| formula | case | functional | remark | system potential energy measured from that of the unperturbed target and the free projectile [eV] |
|---|---|---|---|---|
| chlorine-terminated silicon (100) in the 2×1 reconstruction (one Cl at each end of every dimer) | one impact of a neutral 50 eV Ar atom, incident at 30° from the normal, on a line that passes 1.19 Å from Cl 1.9 Å above the top and 1.03 Å from Si 1.2 Å below the top, slab at 0 K, at the moment of the greatest force on the projectile | DFT (r2SCAN) | not checked against measurements; one trajectory, not a mean | 12.44 |